DFT results

formula & space group & method & result \\
\hline
CaGa$_3$ & Pm$\bar{3}$m, cubic & LDA & elastic constant C44 45.77 GPa; Poisson's ratio (Hill average) 0.203; longitudinal speed of sound in a polycrystal 4.458 km/s; transverse speed of sound in a polycrystal 2.722 km/s; elastic Debye temperature 338.1 K \\
MoRh & P4/mmm, tetragonal & PET-OMAD-S (machine-learned potential) & elastic constant C44 171.8 GPa; Poisson's ratio (Hill average) 0.272; longitudinal speed of sound in a polycrystal 6.251 km/s; transverse speed of sound in a polycrystal 3.498 km/s; elastic Debye temperature 478.4 K \\
W5Ti3 & P-4m2 & PET-MAD-S 1.6 (machine-learned potential) & elastic constant C44 72.81 GPa; Poisson's ratio (Hill average) 0.303; longitudinal speed of sound in a polycrystal 4.908 km/s; transverse speed of sound in a polycrystal 2.610 km/s; elastic Debye temperature 343.2 K \\
ordered AlAs$_{0.4}$Sb$_{0.6}$ & R3m, rhombohedral & PET-OMAD-S (machine-learned potential) & elastic constant C44 26.58 GPa; Poisson's ratio (Hill average) 0.272; Vickers hardness (empirical estimate) 4.511 GPa; longitudinal speed of sound in a polycrystal 4.846 km/s; transverse speed of sound in a polycrystal 2.712 km/s; elastic Debye temperature 301.2 K \\
CGe$_2$Si$_7$ & R3m, rhombohedral & PET-OMat-S (machine-learned potential) & elastic constant C44 52.89 GPa; Poisson's ratio (Hill average) 0.239; Vickers hardness (empirical estimate) 8.253 GPa; longitudinal speed of sound in a polycrystal 7.160 km/s; transverse speed of sound in a polycrystal 4.193 km/s; elastic Debye temperature 519.6 K \\
Ag$_2$AlAu$_2$ & I4/mmm, tetragonal & PET-MAD-S 1.6 (machine-learned potential) & elastic constant C44 45.23 GPa; Poisson's ratio (Hill average) 0.391 \\
CuIn2AsTe2 & I-4m2 & LDA+SOC & elastic constant C44 31.97 GPa; Poisson's ratio (Hill average) 0.318; longitudinal speed of sound in a polycrystal 3.803 km/s; transverse speed of sound in a polycrystal 1.964 km/s; elastic Debye temperature 214.9 K \\
PtRh5 & P-62m & PET-OMat-S (machine-learned potential) & elastic constant C44 47.37 GPa; Poisson's ratio (Hill average) 0.359; longitudinal speed of sound in a polycrystal 5.109 km/s; transverse speed of sound in a polycrystal 2.398 km/s; elastic Debye temperature 330.6 K \\